Computed values

1. Sr4Fe9O17 (space group C2): PBE+U net spin moment 0.2 μB per atom
2. MnIr₃ intermetallic (space group Cmcm, orthorhombic), +2% equibiaxial strain in (001): SCAN net spin moment 0.0 μB per atom
3. TiPtAl₂ intermetallic (space group Fm-3m, cubic): LDA net spin moment 0.5 μB per atom
4. MoCo₂ intermetallic (space group Fd-3m, cubic), -1.2% equibiaxial strain in (001): rev-vdW-DF2 net spin moment 0.3 μB per atom
5. MnFeBi intermetallic (space group P-62m, hexagonal): r2SCAN net spin moment 2.2 μB per atom
6. cesium iridium chloride (Cs₂IrCl₆) (space group Fm-3m, cubic): r²SCAN+rVV10 net spin moment 0.1 μB per atom
7. Co₄InGa intermetallic (space group P-6m2, hexagonal): PBE net spin moment 0.6 μB per atom
8. bcc Co: r2SCAN net spin moment 1.9 μB per atom [measured: saturation moment per atom = 1.41 μB (bcc)]
9. cobalt manganese nickel sulfide (CoMnNiS₄) (space group Imma, orthorhombic): WC net spin moment 0.3 μB per atom
10. Sr2ZrRuO6 (space group I4/m), +2.4% uniaxial strain along [001]: PBE net spin moment 0.2 μB per atom
11. maricite MnNaPO₄, -1.5% equibiaxial strain in (100): r²SCAN+rVV10 (remark: not the ground state) net spin moment 0.7 μB per atom
12. GaFeO₂Br₂, atomically thin sheet: LDA net spin moment 0.0 μB per atom